DFT results

| compound | case | functional | remark | log10 of the site-normalised net rate (s⁻¹) at 150 °C, parallel reactions not considered | log10 of the site-normalised net rate (s⁻¹) at 250 °C, parallel reactions not considered | log10 of the site-normalised net rate (s⁻¹) at 350 °C, parallel reactions not considered |
|---|---|---|---|---|---|---|
| a-HfO2 with 6.7 F/nm² | reaction Ru(tmm)(CO)3 → Ru(tmm)(CO)2* + CO (Ru(tmm)(CO)3 = tricarbonyl(trimethylenemethane)ruthenium) at a full inhibitor layer of butanethiol (bound by BuSH + F* → C4H9S* + HF; 4.2 per nm²), lateral cell area 1.19 nm², under 10 Pa of gas | transition-state theory on rev-vdW-DF2//r2SCAN+rVV10 | not checked against measurements; a higher saddle may lie on the way; a surface atom is drawn up, over an unknown barrier; an unconfirmed saddle; one patch of a glass that a learned potential made; the slab has a lower form; with estimated vibrations | -31.2 | -25.4 | -21.5 |